r²SCAN+rVV10 gives CHF3 adsorbed on Cl-terminated Si(100)-(2×1) with one Cl per dimer atom (non-dissociative adsorption, θ = 0.85 nm⁻²) a shortest nonbonded distance from adsorbate H to surface Cl of 2.97 Å, a largest change in C-F bond length on adsorption of 0.002 Å and a largest change in C-H bond length on adsorption of 0.000 Å.